Calculated properties

crystal; space group; system; functional; remark; result
zircon (ZrSiO₄); -; yttrium–fluorine defect pair (Y_Zr–F_O), in its lowest form at each charge; HSEsol; not checked against measurements; "relaxation volume (charge 0) 7.8 Å³; slope of the formation energy with tensile biaxial strain in the (001) plane (charge 0) -138 meV/%; slope of the formation energy with tensile strain under uniaxial stress along [100] (charge 0, minimum over orientations) -80 meV/%; slope of the formation energy with tensile strain under uniaxial stress along [100] (charge 0, maximum over orientations) -51 meV/%"
gaseous SiHMeCl2; -; name: dichloro(methyl)silane; binary-encounter-Bethe (BEB) theory on G0W0 levels//ωB97X-D3(BJ); not checked against measurements; "total electron-impact ionization cross section at 100 eV 12.6 Å²; total electron-impact ionization cross section at 200 eV 9.64 Å²; total electron-impact ionization cross section at 500 eV 5.48 Å²; total electron-impact ionization cross section at 1000 eV 3.28 Å²"
wurtzite GaN; P63mc; Sc on Ga's site next to interstitial N, charge +2, spin 1/2, about Cs symmetry, nucleus: N with 3 Ga at 1.92 to 1.96 Å and 1 Sc at 2.03 Å, 2.8 Å from the atom with the most spin, mean of 2 alike; r2SCAN on HSE06 geometries; in a test radical the isotropic part was over 25% off the all-electron value; "isotropic ¹⁴N hyperfine coupling a 3.18 MHz; axial ¹⁴N hyperfine coupling b (A∥ = a + 2b) 1.12 MHz"
AlN(0001):NH₂(0.75 ML)+NH₃(0.25 ML) on top Al atoms; -; one impact of a neutral 50 eV Ar atom, incident along the normal, on a line that passes 0.88 Å from H 0.5 Å above the top and 0.77 Å from H 0.3 Å above the top, slab at 0 K, depths below the host's highest atom, negative above it; r2SCAN molecular dynamics; one trajectory, not a mean; "distance from the projectile to its nearest atom (at 0.8 fs) 3.02 Å; distance from the projectile to its nearest atom (at 5 fs) 2.41 Å; distance from the projectile to its nearest atom (at 9.2 fs) 1.86 Å; distance from the projectile to its nearest atom (at 13.5 fs) 1.61 Å; distance from the projectile to its nearest atom (at 14.4 fs) 1.55 Å; distance from the projectile to its nearest atom (at 19.3 fs) 1.51 Å"
alpha-quartz silica; -; hafnium–fluorine defect pair (Hf_Si–F_O), charge 0, spin 1/2, about C1 symmetry, nucleus: Si with 3 O at 1.61 to 1.62 Å, with the most spin; PBEsol on HSE06 geometries; "this charge is never the stable one; the isotropic part lacks core polarization"; "isotropic ²⁹Si hyperfine coupling a -709 MHz; axial ²⁹Si hyperfine coupling b (A∥ = a + 2b) -38.2 MHz"
gas-phase dissociative ionization e⁻ + Mg(NHMe)(NEtMe) → Mg(NHMe) + NEtMe⁺ (rearranged) + 2 e⁻; -; -; PBE0-D3(BJ)//ωB97X-D3(BJ); not checked against measurements; thermochemical threshold energy at 0 K 8.01 eV
amorphous Al2O3 on amorphous In3GaZn2O8; -; "Ga atom (bonded to 4 O at 1.81 to 1.86 Å; 3.4 Å from the defect's centre; 0.2 Å into the amorphous In3GaZn2O8 from the interface) at an O vacancy with added NH (charge +6; 0.6 Å into the amorphous In3GaZn2O8 from the interface) in a stack"; r2SCAN ΔSCF on HSE06 geometries; "atoms' shifts narrowly missed their lab check; one small model of the interface; includes a wider rearrangement of the stack; an unsure alignment; atoms move off their sites; the passivant doesn't stay bonded at the defect"; core-level Ga 2p binding-energy shift (relative to the same atom without the defect) 0.67 eV
InGaZnO4; P2/m; Al on Ga's site next to a vacancy of Ga, with its cations ordered, net spin 0 μB at charge -1 and 1 μB at charge -2, in a metastable form at charge -1; HSE; "one charge is never the lowest (negative U); a lower electronic state was found"; "transition level above valence band (-1/-2) 0.15 eV; transition level below conduction band (-1/-2) 2.87 eV"
oxygen vacancy close to the interface between amorphous SiO₂ and (2̄01) β-Ga₂O₃; -; 1.2 Å into the β-Ga2O3 from interface 2, at a site bonded to 3 Ga + 1 Si; HISS; "one site in one model; shallow levels aren't counted"; "stable charge with the Fermi level at the VBM of β-Ga2O3 2 e; stable charge with the Fermi level at the CBM of β-Ga2O3 0.00 e"
the reaction SiHF3* → SiHF2* + F* on Si-terminated HfSi(210) (axes b < c < a); -; -; RPBE//rev-vdW-DF2; not checked against measurements; reaction energy (each species adsorbed separately) -0.20 eV
SiF₃-N(CH₃)₂ cluster model of SiCN at the second transition state of H₃PO₄-mediated Si–N bond hydrolysis in water; -; "3 further explicit waters, etchant at 1 mol/L, associative path; at this point: Si-O forms"; ωB97M-V/SMD//B3LYP-D4; -; "Si-N Wiberg bond order (bond to the leaving group) 0.47; intrinsic atomic orbital charge on the central Si 1.99 e; intrinsic atomic orbital charge on the leaving N -0.49 e; Si-O Wiberg bond order (forming bond) 0.05"
gaseous Pd(CO); -; name: carbonylpalladium; binary-encounter-Bethe (BEB) theory on G0W0 levels//ωB97X-D3(BJ); not checked against measurements; "total electron-impact ionization cross section at 70 eV 10.4 Å²; total electron-impact ionization cross section at 100 eV 10.3 Å²; total electron-impact ionization cross section at 200 eV 8.63 Å²; total electron-impact ionization cross section at 500 eV 5.33 Å²; total electron-impact ionization cross section at 1000 eV 3.30 Å²"
the aqueous oxidation of the Si-H bond of SiF3-H by ClO⁻; -; 3 further explicit waters, etchant at 1 mol/L, multistep oxidation; DLPNO-CCSD(T)/CBS//B3LYP-D4 plus ωB97M-V/SMD solvation; "this method missed its lab check; no saddle was found, so a constrained structure stands in for it"; Gibbs energy of the first transition state relative to the separated reactants (Si-O forms, 25 °C) 30.9 kJ/mol
hexafluorobutadiene adsorbed on fluorinated bixbyite In2O3(111), with 3.4 bridging F per nm²; -; coverage 0.56 per nm², intact; r2SCAN+rVV10; "electrons probably enter the slab's conduction band, so it's sensitive to the cell and method; a lower structure may have been missed; a bond of the surface opens"; nonlocal dispersion term of the adsorption energy -0.54 eV
monoclinic hafnium oxide; P2₁/c, No. 14; tungsten–lutetium defect pair (W_Hf–Lu_Hf), in its lowest form at each charge; r²SCAN; "the supercell may bias an open shell's anisotropy; not checked against measurements"; "slope of the formation energy with tensile biaxial strain in the (001) plane (charge 0) 0 meV/%; slope of the formation energy with tensile strain under uniaxial stress along [100] (charge 0) -3 meV/%"
cubic Al₃GaP₄; P4̄3m, No. 215; palladium on the gallium site (Pd_Ga), an ordered alloy; HSE; -; "highest stable charge 1 e; lowest stable charge -2 e"
amorphous Si₂N₂O with surface concentrations [NH₂] = 1.7 nm⁻², [OH] = 3.4 nm⁻² and [NH] = 3.4 nm⁻²; -; "etch step (*O)2Si(OH)2 + H2O(g) → (*O)Si(OH)3 + *OH (H2O breaking the Si-O back bond; once the site has reacted with 1 H2O), at the Si that starts bonded to O at 1.60, O at 1.63, O at 1.63 and O at 1.63 Å, whose 1.60 Å bond breaks, 1.18 nm² cell"; r2SCAN+rVV10; "this method missed its lab check on barriers; its edge-sharing tetrahedra may be unusually reactive; one patch of a glass that a learned potential made; one site of one small amorphous model; the surface is metastable, as it has a lower form"; "activation barrier (from the adsorbed state) 1.54 eV; transition-state energy (relative to the separated reactants) 0.74 eV; reverse barrier 1.48 eV"
adsorbate-free InSb(110); -; "reaction Zn(CH3)2(g) → ZnCH3* + CH3* (dissociative adsorption; ZnCH3 goes to the Sb atom and CH3 to the In atom) at two bonded surface atoms (bare In and bare Sb), 1.80 nm² cell"; HSE06-D3(BJ)//r2SCAN+rVV10; not checked against measurements; "adsorption energy before reaction (negative if bound) -0.86 eV; reaction energy (from the separated reactants to the product) -1.08 eV"
uncoated hexagonal La₂O₃ (0001); -; ordered monolayer of the sulfonic acid C8H18O3S (R-SO3H → RSO3* + H*, R = octyl, H* on a surface anion), 2.99 molecules per nm², 2 per cell; optB88-vdW on rev-vdW-DF2 geometries; "this kind of calculation missed its lab check; such changes were mostly too negative; includes a rearrangement of the surface"; change in work function on coating (the step in the vacuum level, with no band bending) -0.38 eV
aqueous equilibrium [Ce(H₂O)₈]³⁺ + C₂H₄O₇P₂⁴⁻ ⇌ [Ce(C₂H₄O₇P₂)(H₂O)₄]⁻ + 4 H₂O; -; ligand, in any protonation state: 1-hydroxyethane-1,1-diphosphonate; PBE0-D3(BJ)/SMD//B3LYP-D4 with 12 explicit outer waters; "the same calculation in ωB97M-V/SMD missed its lab check; the method's mean absolute error on like measurements is 3.3 log units"; log10 of the binding constant at 25 °C 20.2
amorphous In-Zn oxide (In:Zn = 1:2); -; "Zn atom (neighbours O at 1.94, 2.04 and 2.05 Å; H at 1.61 Å; nearest metal Zn at 3.05 Å; 1.61 Å from the defect) at two interstitial H from a split H2 (charge 0; as one H on metal and a hydroxyl; the metals nearest to either H are Zn at 1.6 Å, Zn at 2.4 Å, Zn at 2.4 Å, Zn at 2.5 Å and In at 2.6 Å)"; r²SCAN; "such values missed their lab check; a learned potential made the glass"; "quadrupole coupling C_Q of ⁶⁷Zn -17.7 MHz; field-gradient asymmetry η 0.66"
F adlayer on the Rh(100) surface; -; 1.16 nm² cell; rev-vdW-DF2; a forced packing, past saturation; mean formation energy per adsorbate (18.9 per nm², against F2(g)) -1.90 eV
short-circuited TiN(111)/Al₀.₆₇Sc₀.₃₃N(0001)/TiN(111) capacitor with a wurtzite film and Ti-terminated electrodes; -; 8 cation planes thick, ordered alloy with zigzag chains of the rarer cation, rock-salt TiN strained to fit the film, abrupt single-domain model, with Pt in place of the metal of the electrode's first plane at its top interface, at the bottom electrode; RPBE on r2SCAN+rVV10 geometries; "the same calculation in r2SCAN+rVV10 missed its lab check; the electrode is strained by up to 5.6%; an electrode reconstructed; includes any change in the interface's bonding"; change in the electron barrier on polarization switching (pointing away from the electrode minus toward it) -0.94 eV
cristobalite-like GeSe2; I-42d; interstitial Pt, in the growth that favours it most, with chemical potentials relative to the elements of -1.09 eV for Pt; r2SCAN+rVV10 with HSE06 band edges; "a lower state may be missing; not checked against measurements"; "formation energy with Fermi level at valence band top (charge +2) 0.91 eV; formation energy with Fermi level at valence band top (charge +1) 1.27 eV; formation energy with Fermi level at valence band top (charge 0) 1.89 eV; formation energy with Fermi level at valence band top (charge -1) 3.77 eV; formation energy with Fermi level at valence band top (charge -2) 5.44 eV; formation energy with Fermi level at valence band top (charge -3) 7.91 eV"
CuAu-type As₂GaIn; -; tantalum on the gallium site (Ta_Ga), net spin 0 μB at charge +2 and 1 μB at charge +1; DD-r2SCAN + one-dimensional multiphonon theory with HSE06 coupling; "other routes probably dominate; such values missed their lab check badly, and real capture can be far faster"; "direct multiphonon capture cross-section at 300 K (electron capture at charge +2) 1.3e-18 cm²; direct multiphonon capture cross-section at 300 K (hole capture at charge +1) 9.6e-20 cm²"
amorphous In-Ga-Zn oxide (In:Ga:Zn = 3:2:1); -; Zn atom (bonded to 4 O at 1.97 to 2.01 Å), defect-free, quenched sample 7; LAK on r2SCAN geometries; "such values missed their lab check; a learned potential made the glass; the sign means little, as η is near 1"; quadrupole coupling C_Q of ⁶⁷Zn 16.6 MHz
aqueous cleavage of the Si-O bond of Si(OH)3-OPO(OH)2 (a cluster model of phosphosilicate glass) by F⁻ with NH4⁺; -; 3 further explicit waters, etchant at 1 mol/L, its parts already together, associative path; ωB97M-V/SMD//B3LYP-D4; this method missed its lab check; "Gibbs energy barrier at 25 °C (largest rise from the reactants or any minimum reached first) 32.1 kJ/mol; log10 of the Eyring rate per bond in s⁻¹ (25 °C, 1 mol/L of preassociated etchant) 7.2"
diamond-cubic germanium; Fd3̄m, No. 227; indium–gallium defect pair (In_Ge–Ga_Ge), net spin 0 μB at charge 0 and 1 μB at charge -1; DD-r2SCAN; "the pair isn't bound at some charges; such values missed their lab check"; "effective phonon energy (charge 0, along the 0/-1 configuration coordinate) 14 meV; relaxation energy (charge -1, from the geometry of charge 0) 0.10 eV; Huang Rhys factor (charge -1, from the geometry of charge 0) 5.5; effective phonon energy (charge -1, along the 0/-1 configuration coordinate) 17 meV; emission width at 0 K (electron capture at charge 0) 0.10 eV"
gas-phase proton-transfer reaction YCl₃ + H₂O₂ → Y(OOH)Cl₂ + HCl; -; -; ωB97X-D3(BJ); -; "reaction entropy at 298 K and 1 bar -8.2 J/(mol K); zero-point contribution to the reaction enthalpy -9.8 kJ/mol"
Si(100)-(2×1), with one OH and one H on each dimer, and every OH on the same side of the row; -; "C atom (in a molecule with no bond to the surface; bonded to H, 2 C and Hf; one of 5 alike) of intact adsorbed HfCp(NMe2)3, coverage 0.85 per nm²"; r2SCAN+rVV10; the surface is metastable, as it has a lower form; "bond length C-H 1.08 Å; bond length C-C 1.42 Å; bond length C-Hf 2.52 Å; height above the adsorbate-free surface's top heavy atom 4.3 Å"
c-boron nitride; -; sulfur–beryllium defect pair (S_N–Be_B), in its lowest form at each charge; HSE; not checked against measurements; "lowest principal value of the elastic dipole (positive if it expands the crystal) (charge 0) 25.0 eV; middle principal value of the elastic dipole (positive if it expands the crystal) (charge 0) 29.5 eV; highest principal value of the elastic dipole (positive if it expands the crystal) (charge 0) 29.5 eV"
Al/Ta co-substituted Pca2₁ ZrO₂ (Al on 6.25% of cation sites, Ta on 6.25% of cation sites); -; (001) film at 0% biaxial strain, one quasi-random Zr28Al2Ta2O64 cell, uniform polarization reversal with oxygen crossing the cation planes, through Pbcm; LDA; not checked against measurements; "switching barrier 127.8 meV per formula unit; energy of the reversed state relative to the start, with the dopants left in place 3.0 meV per formula unit; spontaneous polarization (half the charge switched along c) 72.8 μC/cm²"